Simulation summary

Compound  Symmetry  Case  expt.  Method  Remark  Theoretical smallest direct gap [eV]
Al2AsP  P-4m2  -  -  PBE+D3(BJ)  -  1.433
HfSiO4  No. 115  -  -  B3LYP  -  4.209
tetragonal BiOI  P4/nmm  -  smallest direct gap = 1.94 eV (298 K, optical absorption)  optB88-vdW  -  1.637
Bi2SbAsSe3Te3  -  2D form  -  HSEsol  -  1.325
Al2AsSb  P3m1  -  -  HSEsol  -  0.966
Si2GeSn  No. 156  -  -  LAK  doubtful: the gap is so narrow that the bands may be crossed or inverted  0.079
Hf3TiO8  No. 121  pressurized to 12 GPa  -  PBE  -  3.583
Ge3Si3N8  No. 146  -1.5% [0001] uniaxial strain  -  HSE06@PBE  -  4.708